Calculated properties

- KS2O3 [Cc], F on O's site, site 4a at 0.12 0.06 0.44, in the growth that favours it most: r²SCAN with HSE06 band edges defect formation energy at mid-gap 1.41 eV
- (101) tetragonal ScNiCuSi2 surface [I-4m2], Cu-terminated, with Si beneath: r2SCAN WF 4.9 eV